Crystal & Symmetry & Case & Method & Remark & Result \\
\hline
MgHgS2 & P-4m2 & Au substituting for Hg, 1 in 8 & PBE & - & substitution energy 1.41 eV \\
(11-20)-oriented ordered In0.5Al0.5N surface & P3m1, trigonal & 10.0 Å slab & PBE & - & average nearest-neighbor distance 1.936 Å; film thickness measured between the outermost atomic centers 8.766 Å; minimum interatomic distance 1.824 Å \\
SnPtS2Se2 & C2/m, monoclinic & - & PBE+D3(BJ) & without LO-TO splitting & ω_max(Γ) 316 cm^-1 \\
InGaAl2O6 & R3 & Si substituting for In, 1 in 4 & PBEsol & - & unit-cell edge length a 4.985 Å; c 13.51 Å; mean distance between the dopant and its 6 nearest neighbours 1.874 Å; relative change in volume per atom -1.316 % \\
V2Mn & P-3m1, trigonal & - & LDA & - & DOS near E_F (about ±0.4 eV) 0.837 states/eV per atom \\
zirconium disulfide & - & neutral sulfur antisite on the zirconium site in a sheet, supercell size: 36 atoms & HSE06 & doubtful & ionization energy 6.94 eV \\
LaYGeI2 & R3m & sheet, 2 layers & PBE+D3(BJ) & doubtful & ionization energy 4.80 eV \\
ordered ZnSe0.5Te0.25S0.25 & I-42m, tetragonal & - & PBEsol & - & hole effective mass (harmonic mean over directions) 0.257 m_e; arithmetic mean of the Voigt and Reuss shear moduli 28.57 GPa; isotropic Young's modulus in the Voigt–Reuss–Hill (VRH) scheme 74.56 GPa; highest phonon frequency at q = 0 for the cell used in the calculation 295.8 cm^-1; energy of mixing ΔE_mix (reference states: Zn2SeTe and Zn2SeS, both in space group P-4m2) 2.230 meV per atom; polycrystalline Poisson's ratio ν (Hill average) 0.305 \\